First-principles data

r²SCAN gives AlIn2Ni5 [Cmmm] a cell volume per atom of 13.1 Å³ per atom.

r²SCAN predicts that Ir3Ni [P4/mmm] has a cell volume per atom of 13.3 Å³ per atom.

r²SCAN predicts that ordered Ta0.5Nb0.5W3 [Pmmm] has a cell volume per atom of 16.3 Å³ per atom.

r²SCAN gives BaCuGa3 [I4mm] a cell volume per atom of 21.3 Å³ per atom.

MACE-MPA-0 (machine-learned potential) predicts that CF2Ho2 [P-3m1] has a cell volume per atom of 14.7 Å³ per atom.

PET-OMat-S (machine-learned potential) predicts that KMoPO5Cl [P4/nmm] has a cell volume per atom of 17.7 Å³ per atom.

B1WC gives Cd2HgTe6Zn3 [P31m] a cell volume per atom of 30.8 Å³ per atom.

r2SCAN-L gives C7Sn [P-43m] a cell volume per atom of 8.2 Å³ per atom.

MACE-MPA-0 (machine-learned potential) predicts that BaIr2O9Sr3 [P-3m1] has a cell volume per atom of 16.2 Å³ per atom.

GGA-PBEsol gives BLaNRh [P4/nmm] a cell volume per atom of 13.7 Å³ per atom.

MACE-MPA-0 (machine-learned potential) predicts that CCr2Ge2La [P4/mmm] has a cell volume per atom of 15.5 Å³ per atom.

GGA-PBEsol gives Ge2Mg4N8SiSn [C2] (remark: doubtful: it relaxed to a cell whose proportions differ from the given one's by over 8%) a cell volume per atom of 12.0 Å³ per atom.